Calculated properties

## NaGaSTe (Cc), at the lattice parameters of AgGaSTe
PBEsol results
frequency of the lowest Γ-point optical mode (negative values denote imaginary frequencies): 37.00 cm⁻¹

## MgGeN2 (R3m)
r2SCAN results
frequency of the lowest Γ-point optical mode (negative values denote imaginary frequencies): 161.4 cm⁻¹
isotropic average of the lattice thermal conductivity tensor at room temperature: 51.89 W/m-K
lattice thermal conductivity perpendicular to the c axis at room temperature: 58.99 W/m-K
c-axis component of the lattice thermal conductivity tensor at room temperature: 37.69 W/m-K
direction-averaged lattice contribution to the thermal conductivity at room temperature with every element isotopically pure: 58.92 W/m-K

## ZrNbRuN3 (P6_322)
MACE-MPA-0 (machine-learned potential) results
frequency of the lowest Γ-point optical mode (negative values denote imaginary frequencies): 71.98 cm⁻¹

## NaGdSe2 (R-3m), -1.6% isotropic strain within the (0001) plane
HSE06 results
frequency of the lowest Γ-point optical mode (negative values denote imaginary frequencies): 108.2 cm⁻¹